{"formula": "Nb6BiSb", "sg": "Pm-3", "xc": "PET-OMat-S (machine-learned potential)", "transverse speed of sound in a polycrystal [km/s]": 2.132, "elastic Debye temperature [K]": 267.1}
{"formula": "tetragonal Si4C2SnGe", "sg": "No. 82", "xc": "r2SCAN+D3(BJ)", "transverse speed of sound in a polycrystal [km/s]": 4.628, "elastic Debye temperature [K]": 606.8}
{"formula": "TiMoW2Ge8", "sg": "Pm", "xc": "PET-MAD-S 1.6 (machine-learned potential)", "transverse speed of sound in a polycrystal [km/s]": 3.248, "elastic Debye temperature [K]": 426.3}
{"formula": "CuGaSSe", "sg": "Cc", "xc": "PBEsol", "transverse speed of sound in a polycrystal [km/s]": 2.578, "elastic Debye temperature [K]": 317.2}
{"formula": "tetragonal SnPbSi2Ge4", "sg": "No. 82", "xc": "PET-OMAD-S (machine-learned potential)", "transverse speed of sound in a polycrystal [km/s]": 2.264, "elastic Debye temperature [K]": 256.8}
{"formula": "monoclinic SnPbSi4Ge6", "sg": "No. 6", "xc": "PET-OMAD-S (machine-learned potential)", "transverse speed of sound in a polycrystal [km/s]": 2.559, "elastic Debye temperature [K]": 294.8}
{"formula": "monoclinic Co3NiHfZrSi4", "sg": "No. 3", "xc": "MACE-MPA-0 (machine-learned potential)", "transverse speed of sound in a polycrystal [km/s]": 3.552, "elastic Debye temperature [K]": 493.8}
{"formula": "triclinic Rb4B4Se5S7", "sg": "No. 1", "xc": "PET-MAD-S 1.6+D3(BJ) (machine-learned potential)", "transverse speed of sound in a polycrystal [km/s]": 1.710, "elastic Debye temperature [K]": 197.4}
{"formula": "In2AlGaP3As", "sg": "Cm", "xc": "r2SCAN", "transverse speed of sound in a polycrystal [km/s]": 3.062, "elastic Debye temperature [K]": 353.9}
{"formula": "TiSnGe4O12", "sg": "C2", "xc": "rigid-ion Morse (force field)", "transverse speed of sound in a polycrystal [km/s]": 3.622, "elastic Debye temperature [K]": 506.6}
{"formula": "triclinic Li4Sn3GeN4O4", "sg": "No. 1", "xc": "MACE-MPA-0 (machine-learned potential)", "transverse speed of sound in a polycrystal [km/s]": 2.968, "elastic Debye temperature [K]": 417.1}
{"formula": "orthorhombic Hf2NbTaTiC5", "sg": "No. 44", "xc": "PET-MAD-S 1.6 (machine-learned potential)", "transverse speed of sound in a polycrystal [km/s]": 4.026, "elastic Debye temperature [K]": 588.0}
{"formula": "monoclinic Pt6NiPdSi8", "sg": "No. 6", "xc": "MACE-MPA-0 (machine-learned potential)", "transverse speed of sound in a polycrystal [km/s]": 2.481, "elastic Debye temperature [K]": 337.6}
{"formula": "Si7Ge", "sg": "P-43m", "xc": "GFN1-xTB (tight binding)", "transverse speed of sound in a polycrystal [km/s]": 4.221, "elastic Debye temperature [K]": 496.9}
{"formula": "tetragonal Pt10Cd2AsP", "sg": "No. 139", "xc": "PET-OMat-S (machine-learned potential)", "transverse speed of sound in a polycrystal [km/s]": 1.762, "elastic Debye temperature [K]": 232.8}
{"formula": "rhombohedral Mn2ZrSnO6", "sg": "No. 146", "xc": "PET-OMat-S (machine-learned potential)", "remark": "not the ground state", "transverse speed of sound in a polycrystal [km/s]": 3.569, "elastic Debye temperature [K]": 512.8}